Calculated properties

Vacancy-mediated migration of Cu in Al (space group Fm-3m, No. 225) (Al-site substitutional–vacancy pair, vacancy also on the Al site) was studied in r²SCAN, where its magnetic moment of Cu in the lowest-energy state equals 0 μB, its relaxation volume in the lowest-energy state equals -9.7 Å^3 and its shortest Cu-Al distance in the lowest-energy state equals 2.71 Å.